crystal; symmetry; theory; result
tantalum niobium silicide (TaNbSi4); No. 3; DFT (r2SCAN); volume per atom 14.5 A^3/atom
cadmium mercury beryllium sulfide (CdHgBe2S4); No. 156; PET-OMat-S (machine-learned potential); enthalpy of formation -0.58 eV per atom